- orthorhombic Hf2ScMn3Ge3 in Amm2: r2SCAN mean Hf–neighbor distance (15 nearest neighbors) 3.098 angstrom
- HfZr3GeSi in C2: r2SCAN mean Hf–neighbor distance (15 nearest neighbors) 3.220 angstrom, mean Zr–neighbor distance (15 nearest neighbors) 3.221 angstrom